DFT results

NH₂- and H-covered GaN(101̄0), each outermost Ga bearing one NH₂ and each outermost N one H, reaction N-GaMe2* + NH3 → N-GaMe(NH2)* + CH4 (co-reactant's ligand exchange; following N-H* + GaMe3 → N-GaMe2* + CH4; the grafted Ga is bonded to one N and one NH2 of the surface), surface supercell of 0.99 nm² by rev-vdW-DF2//r2SCAN+rVV10 (remark: r2SCAN+rVV10 missed its lab check on barriers) -> E_a (relative to the adsorbed state) 1.98 eV, transition-state energy relative to the separated reactants 1.56 eV, reverse activation energy from the adsorbed products 1.91 eV
gaseous AsMe2Ph, name: dimethyl(phenyl)arsine by ωB97M-V//ωB97X-D3(BJ) -> arsenic 4p content of the orbital vacated by vertical electron removal 62 %, carbon 2p content of the orbital vacated by vertical electron removal 15 %, arsenic 4s content of the orbital vacated by vertical electron removal 13 %, hydrogen 1s content of the orbital vacated by vertical electron removal 7 %, RMS radius of the orbital vacated by vertical ionization 1.8 angstrom
polar orthorhombic (Pca21) ZrO2 with Be on 3.12% of the cation sites and compensating vacancies on 1.56% of the O sites, (111) film at 0% biaxial strain, one quasi-random Zr31BeO63 cell, single domain, axis 1 the long one and 3 along the polarization as counted from fluorite by DFT (LDA) (remark: not checked against measurements; functionals disagree widely) -> out-of-plane d33,f of a substrate-clamped film 0.18 pm/V
shorted MIM capacitor with a wurtzite Al₀.₆₇Sc₀.₃₃N(0001) dielectric and Pt(111) electrodes, 8 cation planes thick, ordered alloy with zigzag chains of the rarer cation, at -1% biaxial strain, fcc Pt strained to fit the film, abrupt single-domain model by LDA on r2SCAN+rVV10 geometries (remark: the same calculation in HSE06 missed its lab check) -> Schottky barrier for electrons Φ_Bn (P away from the contact) 1.63 eV, electron Schottky barrier height with polarization pointing toward the interface 1.96 eV, hole injection barrier at the electrode from which the polarization points away 1.28 eV, Schottky barrier for holes Φ_Bp (P toward the contact) 0.96 eV